Calculated properties

compound & space group & system & theory & result \\
\hline
In$_2$PAs on −0.4%-strained AlGa$_3$Sb$_4$ (anion first) & - & - & DFT-PBEsol & barrier strain magnitude 1.95 % \\
Si(CH$_2$)–O–Si dimer capped with HO on the left and H on the right (+0.5% strain) & - & - & VASP (PBE, initial state) & ΔE$_B$(O 1s) -0.17 eV; ΔBE(Si 2p, right atom) 0.46 eV \\
rhombohedral Al$_3$Cs$_2$F$_{12}$Li & R-3m & - & DFT-r2SCAN & theoretical direct gap E$_g$^dir 8.44 eV \\
ZnTe, doped with 10^19 cm⁻³ Li, grown at 900 °C with anion share 1 & - & - & VASP (PBEsol) & common logarithm of the number of holes per cubic centimeter 19.41; acceptor transition level relative to the VBM 0.0447 eV; dopant supersaturation -0.597 eV \\
monoclinic O$_6$PbSnTi$_2$ & C2/m & - & DFT-HSE06 & theoretical E$_g$ 2.7 eV \\
Ga$_3$InAs$_4$ structure under an imposed strain of +2% & - & - & HSE with spin-orbit coupling, exact exchange interpolated by composition & lowest X- or L-valley energy relative to the Γ conduction-band minimum 0.602 eV \\
NaLuO2 & C2/c & - & DFT-HSE06 & theoretical E$_g$ 5.6 eV \\
cubic IrNiY$_2$(111) surface & Fm-3m & no spin & DFT-r2SCAN & vacuum work function 3.0 eV \\
Cd2SnF6 & P-31m & - & r²SCAN+rVV10 & formation energy from the elements -2.4 eV per atom \\
orthorhombic LaRh & Cmcm & - & DFT-PBEsol & total magnetic moment per atom 0.0 μ_B/atom \\
CoGeTe & Pbca & - & DFT-r2SCAN & D$_{calc}$ 8.08 g cm⁻³; formation energy ΔE$_{cp}$ relative to the most competing phases 18 meV per atom; cohesive energy E$_c$ 3.75 eV per atom \\
Li3CaAlTe2Se2 & Pnma & As on Se's site & the study of a defect (r²SCAN+rVV10, against HSE06's band edges, with one trapped carrier's self-interaction removed) & defect formation energy (DFE) with E$_F$ at the center of the band gap, under defect-favoring growth conditions 0.81 eV \\
Yb3SiO & Pnma & - & r²SCAN+rVV10 & total magnetic moment per atom 0.0 μ_B/atom \\
rhombohedral Pd$_3$Rb$_2$Sb & R-3m & - & DFT-r2SCAN & theoretical E$_g$ 0.0 eV \\
tetragonal Ca$_2$Cl$_2$MgO$_2$ & I4/mmm & - & r²SCAN+rVV10 & total magnetic moment per atom 0.0 μ_B/atom \\
Si: silicon with 3 B and 1 Ga added, and 3 Si removed, structure 4e1a96 & - & - & our DFT code (PBEsol) & total energy change from the initial state -0.44 eV \\